Q: What does DFT-LDA give for orthorhombic tantalum phosphide (space group Cmcm, no. 63) (+1% biaxial strain parallel to (001))?
A: The volume is 14.9 Å³/atom.

Task: estimate the HSE06 hybrid DFT result for rhombohedral SrCoCuZn (space group R3m, no. 160).
Answer: formation energy -0.08 eV per atom